First-principles data

A surface Ta atom (bonded to 5 N, and to S of the adsorbate; 0.6 Å below the adsorbate-free surface's top heavy atom) beside intact adsorbed MeSH on clean cubic TaN(100) in a distorted geometry (surface coverage 0.65 nm⁻²) was studied in RPBE ΔSCF on r2SCAN+rVV10 geometries (remark: its lab check passed, but had no case like this; the thin slab distorts; the surface is metastable, as it has a lower form; the slab is probably too thin, so it may be 0.4 eV off), where its E_B(Ta 4f7/2) − E_B(substrate Ta 4f7/2) equals -0.17 eV.